transition-state theory with Eckart tunneling on PW6B95-D3(BJ)//ωB97X-D3(BJ) run on the gas-phase ligand exchange WBr5 + SiH2Cl2 → WBr4Cl + SiH2BrCl (remark: not checked against measurements; strong spin-orbit coupling is left out) finished: log10 of the high-pressure-limit rate constant (cm³ molecule⁻¹ s⁻¹) at 100 °C = -23.6, log10 of the high-pressure-limit rate constant (cm³ molecule⁻¹ s⁻¹) at 200 °C = -22.0, log10 of the high-pressure-limit rate constant (cm³ molecule⁻¹ s⁻¹) at 300 °C = -20.8, log10 of the high-pressure-limit rate constant (cm³ molecule⁻¹ s⁻¹) at 400 °C = -20.0
harmonic transition-state theory on rev-vdW-DF2 run on decomposition of surface-bound NHNH to 2 surface-bound NH fragments on the Rh(100) facet (remark: this method missed its lab check on barriers) finished: 200 °C forward rate constant, log10(k/s⁻¹) = 5.3, 300 °C forward rate constant, log10(k/s⁻¹) = 6.8, 400 °C forward rate constant, log10(k/s⁻¹) = 7.8, log10 of the reverse rate constant in s⁻¹ at 300 °C, per site at unit coverages = -3.6, log10 of the reactive sticking probability at 300 °C = 0.0
LAK on r²SCAN geometries run on a-In–Ga–Zn–O with cation ratio In:Ga:Zn = 3:1:2, In atom (bonded to 6 O; 2.79 Å from the defect) at interstitial H (charge -1; as a hydroxyl; nearest metals Ga at 2.3 Å, In at 2.6 Å, In at 2.8 Å, In at 2.8 Å and Ga at 3.0 Å) (remark: such values missed their lab check, which had only other elements; a learned potential made the glass; it may ionize in a larger cell; metals trap two of the electrons, and in HSE06 such forms are almost never as stable as charge +1) finished: ¹¹⁵In quadrupolar coupling constant C_Q = -97 MHz
HSE06+D3(BJ) run on interstitial hydrogen close to the interface of a-HfO2 on 1L MoS2, 0.4 Å into the monolayer MoS2 from interface 2, bonded to 1 O at charge +1, bonded to 1 Hf at charge -1 (remark: one site in one model; this method missed its lab check) finished: effective Hubbard correlation energy U of the defect at charge 0 = -2.51 eV
rev-vdW-DF2//r²SCAN+rVV10 run on GaAs(100)-(2×2), ending in As dimers with one H each, etch step *Ga + *AsH + HCl(g) + H2O(g) → *Ga-Cl + *AsH-H + H2O(g) (HCl splitting its H-Cl bond over Ga and AsH, with H2O as the proton's relay), 1.28 nm² cell (remark: not checked against measurements) finished: reaction barrier with respect to the adsorbed reactant = 0.77 eV, transition-state energy relative to the separated reactants = 0.10 eV, barrier for the reverse step, starting from the adsorbed products = 1.10 eV
LAK on r²SCAN geometries run on amorphous In-Ga oxide (In:Ga = 1:1), Ga atom (bonded to 4 O at 1.84 to 1.95 Å), defect-free, quenched sample 7 (remark: such values missed their lab check; a learned potential made the glass) finished: C_Q(⁷¹Ga) = 16.9 MHz
PBEsol + harmonic transition-state theory on rescaled r²SCAN geometries and vibrations run on divanadium nitride (P-31m), O diffusing interstitially, in the fastest direction, within the (001) plane, under 1 bar of O2, as if the solution stayed dilute and no compound formed (remark: not checked against measurements; one saddle of the network is mostly a move of host atoms, with an assumed prefactor; beyond the dilute limit, so only a formal value) finished: common logarithm of the permeability coefficient in atoms per metre per second at 100 °C = 25.3, common logarithm of the permeability coefficient in atoms per metre per second at 400 °C = 21.7, common logarithm of the permeability coefficient in atoms per metre per second at 800 °C = 20.1
rev-vdW-DF2 run on clean (110) facet of RuAl, ordered monolayer of the phosphonic acid C12H27O3P (R-PO(OH)2 → RPO3H* + ½ H2, R = dodecyl), 3.19 molecules per nm², 2 per cell (remark: this kind of calculation missed its lab check; r2SCAN+rVV10's magnetism here may be an artefact) finished: film thickness from the topmost atom of the uncoated substrate to the topmost atom of the monolayer, ignoring hydrogen = 11.6 Å
r2SCAN run on a-In–Ga–Zn–O with cation ratio In:Ga:Zn = 3:2:1, Ga atom (with a share of the trapped electrons; neighbours O at 1.88, 1.91 and 1.94 Å; nearest metal Ga at 2.38 Å; 1.73 Å from the defect) at an O vacancy holding one H (charge -1; as H on metal; the missing O was bonded to 2 In and 2 Ga; nearest metals Ga at 1.6 Å, Ga at 1.7 Å, In at 2.5 Å, In at 2.9 Å and In at 3.5 Å) (remark: not checked against measurements; a learned potential made the glass; metals trap two of the electrons, and in HSE06 such forms are almost never as stable as charge +1; includes a lasting rearrangement of the glass; without the cell's charged background, about 0.2 eV higher per unit of positive charge; with the core hole its sign may differ) finished: Ga 1s BE shift (initial state only) vs. mean Ga BE of the defect-free film = 0.14 eV, Ga 1s binding energy shift without final-state effects, relative to the same atom in the absence of the defect = -0.11 eV
HSE06 run on alpha-alumina, complex of a Mg atom occupying an Al lattice site and a Zn atom occupying an Al lattice site, charge 0, spin 1, about C1 symmetry, nucleus: Mg with 6 O at 1.93 to 2.07 Å, part of the defect, 1.99 Å from the atom with the most spin (remark: the isotropic part lacks core polarization) finished: ²⁵Mg A-tensor eigenvalue closest to zero = 1.55 MHz, magnesium-25 hyperfine interaction along the principal axis of second-strongest coupling = 1.74 MHz, largest-magnitude ²⁵Mg A-tensor eigenvalue = 2.03 MHz
RPBE at r²SCAN's lattice run on cubic yttrium oxide, complex of a N atom occupying an O lattice site and a Si atom occupying an Y lattice site, charge 0, C1 symmetry, local vibrational mode: the 2nd highest of 4, mainly a stretch of O-Si (remark: its lab check passed, but had no case like this) finished: harmonic vibrational wavenumber = 693 cm-1
rev-vdW-DF2 run on sublimation Rh2(C11H19N2)4(s) → Rh2(C11H19N2)4(g) (C11H19N2 has SMILES CC(C)(C)c1cc(C(C)(C)C)[n-]n1), molecular crystal, space group C2/c, 2 formula units per primitive cell (remark: this method missed its lab check on differences between like compounds) finished: ΔE_ZPE (gas minus crystal) = -1.1 kJ mol⁻¹
PBEsol (partly with r²SCAN force constants) + T-matrix run on 4H-silicon carbide (P6_3mc), K atom occupying a Si lattice site, 4H polytype, quasi-cubic (k) Si site, charge +1, 2 unpaired electrons (remark: not checked against measurements; the defect's scattering is probably a little low; a charged defect's resonance can depend on the cell's size; leaves out scattering by the defect's spin or reorientation; from a small supercell, whose images affect the defect strongly) finished: lowest-lying phonon scattering resonance frequency, phase-shift derived, sharp or broad = 3.2 THz
harmonic transition-state theory on optB88-vdW//rev-vdW-DF2 run on reaction Co(tmeda)Cl2* → Co(CH3N(CH3)CH2CHN(CH3)CH3)Cl2* + H* on Si-terminated CoSi2(111) precovered with 8.1 H per nm², 1.49 nm² cell, tmeda: tetramethylethylenediamine (remark: the same calculation in rev-vdW-DF2 missed its lab check on clean surfaces' barriers; the layer has a lower arrangement that the search missed; the barrier may be too low, as DFT didn't follow the whole path; may be too fast, as any rise to the separated fragments isn't counted) finished: decadic logarithm of the reactive sticking coefficient at 300 °C in the absence of blocking by the layer = 0.0
binary-encounter-Bethe (BEB) theory on G0W0 levels//ωB97X-D3(BJ) run on gaseous AlMe2(NMe2), name: (dimethylamido)dimethylaluminium (remark: not checked against measurements) finished: electron energy at which the ionization cross section peaks = 70 eV
a collision-limit estimate on PBE0-D3(BJ) with Lindemann falloff run on the gas-phase reaction BH2N(C(CH3)(NCH3))(CH3) → BHN(C(CH3)(NCH3))(CH3) + H (remark: not checked against measurements) finished: decadic logarithm of the maximum rate coefficient in s⁻¹ at 300 °C in 100 Pa of N2 = -13.9